We ran DFT-r2SCAN on SnSr2Te3 (space group C2/m, #12) and found that its highest zone-centre vibration of the computed cell is 153.0 cm⁻¹.